We ran DFT (PBEsol) on ScIn4GaN6 (space group C2/m) (-1.6% biaxial strain in the (001) plane) and found that its cell parameter a is 16.44 angstrom, its lattice parameter b is 3.169 angstrom, its cell length c is 5.661 angstrom, its theoretical density is 7.811 g/cc, its nearest-neighbor distance averaged over all atoms is 2.212 angstrom and its shortest In nearest-neighbour distance is 2.253 angstrom.
When ordered W₀.₇₅Mo₀.₂₅O₃ (space group Pmm2, no. 25) is calculated with DFT (PBEsol), the cell parameter a is 5.301 angstrom, the lattice parameter b is 10.61 angstrom, the cell length c is 3.957 angstrom, the theoretical density is 6.266 g/cc, the nearest-neighbor distance averaged over all atoms is 1.818 angstrom and the shortest W nearest-neighbour distance is 1.752 angstrom.
When Sn₃STe₂ (space group P3̄m1, no. 164) is calculated with DFT (PBEsol), the cell parameter a is 4.327 angstrom, the cell length c is 10.49 angstrom, the theoretical density is 6.277 g/cc, the nearest-neighbor distance averaged over all atoms is 3.017 angstrom, the shortest Sn nearest-neighbour distance is 2.908 angstrom and the distance from Sn to its farthest first-shell neighbor is 3.129 angstrom.
When beta-triniobium octabromide ((0001) biaxial strain, ε = +2%) is calculated with PBE+D3(BJ), the cell parameter a is 7.195 angstrom, the cell length c is 38.20 angstrom, the theoretical density is 5.340 g/cc, the nearest-neighbor distance averaged over all atoms is 2.631 angstrom, the shortest Nb nearest-neighbour distance is 2.566 angstrom and the distance from Nb to its farthest first-shell neighbor is 2.898 angstrom. As measured, unstrained Nb3Br8 (β, R-3m) has a = 7.08, c = 38.975 Å and a density of 5.404 g/cm³ (X-ray density).